NASICON-type silver zirconium phosphate, holes / r2SCAN + SOC (remark: The holes are so heavy that they may hop rather than move in bands, which the calculation assumes) / thermopower S with 1e+18 carriers/cm³ at 300 K: 695 uV/K / thermopower S with 1e+19 carriers/cm³ at 300 K: 497 uV/K / thermopower S with 1e+20 carriers/cm³ at 300 K: 303 uV/K / thermopower S with 1e+21 carriers/cm³ at 300 K: 135 uV/K
Cs₂TlBiF₆ (Fm3̄m) / DFT (r2SCAN) (remark: has imaginary modes) / minimum phonon frequency (negative if imaginary): -71 cm^-1 / ω_max: 457 cm^-1
Sn3GeS4 (Pm) / r2SCAN+rVV10 (remark: without LO-TO splitting) / maximum zone-center phonon frequency (no LO-TO splitting): 307 cm^-1
aluminium phosphide (P4₂/mnm), 600 K / DFT (r2SCAN) / lattice contribution to the thermal conductivity: 22 W m-1 K-1 / κ_L (isotopically pure): 22 W m-1 K-1 / lattice thermal conductivity at a crystallite size of 100 nm: 13 W m-1 K-1 / thermal diffusivity of the lattice: 12 mm²/s / isochoric heat capacity per unit volume: 1.83 MJ/(m³ K) / heat-capacity-weighted phonon–phonon linewidth in per cent of frequency: 1.1